At the hybrid DFT (HSE06) level, the Y(Zr)–Al(Zr) complex in monoclinic ZrO2 (charge -1, spin 1/2, about C1 symmetry, nucleus: Zr with 7 O at 2.08 to 2.22 Å, 3.2 Å from the atom with the most spin) (remark: this charge is never the stable one; the isotropic part lacks core polarization) shows an axial hyperfine parameter b of ⁹¹Zr (defined by A∥ = a + 2b) of 0.22 MHz. At the DD-PBE0 on HSE06 geometries level, the W(Hf)–Sr(Hf) complex in Hf1 O4 Zr1 in Pc (polar orthorhombic phase, Hf and Zr in alternate (001) planes, charge +1, spin 1/2, about C1 symmetry, nucleus: Zr with 7 O at 2.02 to 2.33 Å, 2.1 Å from the atom with the most spin) (remark: this charge is never the stable one; the isotropic part lacks core polarization) shows an axial hyperfine parameter b of ⁹¹Zr (defined by A∥ = a + 2b) of 0.82 MHz.